DFT results

wurtzite AlN (P6_3mc), C-C pair (CN–CN), charge +1, spin 1/2, about Cs symmetry, nucleus: Al with 3 N at 1.89 Å and 2 C at 1.94 to 2.30 Å, 1.94 Å from the atom with the most spin
functional: PBEsol on HSE06 geometries
remark: this charge is never the stable one
aluminum-27 nuclear quadrupole coupling eQV_zz/h: 3.15 MHz
net spin within the atom's Voronoi cell: 0.008 electrons

α-Al2O3 (R-3c), Hf-vacancy pair (HfAl–VO), charge -1, spin 1, about C1 symmetry, nucleus: Al with 5 O at 1.88 to 2.02 Å, 3.02 Å from the atom with the most spin
functional: HSE
remark: the ground state is unsure
aluminum-27 nuclear quadrupole coupling eQV_zz/h: -5.57 MHz
EFG asymmetry (Vxx − Vyy)/Vzz: 0.54
net spin within the atom's Voronoi cell: 0.095 electrons
integrated s spin density inside the atomic PAW sphere: 0.014 electrons
site-projected net spin of p character (PAW sphere): 0.013 electrons
d-orbital spin population in the atom's PAW sphere: 0.006 electrons